{"formula": "clean Mo(110)", "case": "surface Mo atom (bonded to 10 Mo, and to Al of the adsorbate; 0.1 Å above the adsorbate-free surface's top heavy atom; one of 2 alike) beside intact adsorbed AlMe2Cl, coverage 0.89 per nm²", "xc": "r²SCAN ΔSCF on r²SCAN+rVV10 geometries", "remark": "its lab check passed, but had no case like this; at best metastable, as a reacted form is lower", "Mo 3d5/2 core-level binding energy (CLBE, Fermi-level reference, aligned to one measured peak) [eV]": 227.76, "molybdenum 3d5/2 core-electron binding energy shift (ΔCEBE) from the same level in the substrate [eV]": -0.14, "initial-state component of the Mo 3d5/2 binding energy shift with respect to the substrate line [eV]": -0.01, "final-state contribution to the Mo 3d5/2 core-level shift relative to the substrate peak [eV]": -0.13}